First-principles data

Formula & System & Method & Remark & log10 of the uptake rate on TiN(100) over that on SiO₂ at 250 °C & log10 of the uptake rate on TiN(100) over that on SiO₂ at 350 °C \\
\hline
bare (100) face of TiN vs. amorphous SiO₂ with 4.1 OH per nm² & initial uptake of RuO4 after the inhibitor trimethoxy(phenyl)silane (100 Pa; a full layer wherever it stays), p_precursor = 10 Pa & transition-state theory on optB88-vdW//r2SCAN+rVV10 (no better than guessing on published processes) & r2SCAN+rVV10 missed its lab check on sticking probabilities; first steps on ideal surfaces, not a film's selectivity; one patch of a glass that a learned potential made; the slab has a lower form; this approach missed its lab check on selectivity; uptake on TiN(100) may be too high & 6.0 & 6.0 \\